Computed values

With RPBE on r²SCAN geometries, we obtain for Ge substituting for Ru in amorphous Ru72B28 (sample mean, one value per site) (remark: the same calculation in r2SCAN missed its lab check; a learned potential made the glass; some hops end in hardly any well; some hops don't start from their lowest state; some hops differ from the host atom's; only 2 sites gave a value; sites were chosen for an easy hop of the host's atom) an Ea(vacancy hop) − Ea(Ru self-hop), from barrier difference minus vacancy binding of -0.74 eV.